Computed values

antiperovskite Lu3AlC
functional: r2SCAN
real part of the dielectric function at 633 nm: 11
ε2 at 633 nm: 13

PtAg2Au9 (P4/mmm)
functional: r2SCAN
g(EF): 0.24 per eV per atom

Ba4CoRe2O12 (R-3m)
functional: r²SCAN+U
rate of change of the band gap with pressure: -25.3 meV/GPa
calculated bandgap volume deformation potential αV: 2.72 eV
calculated dE_g^dir/d ln V: 2.36 eV
relative change in magnetic moment per unit volumetric strain, (dM/M)/(dV/V): -0.06
B: 107 GPa

intermetallic TmPdIn (P-62m)
functional: r2SCAN
(ρλ)_max (worst transport axis): 24.0 ×10⁻¹⁶ Ω m²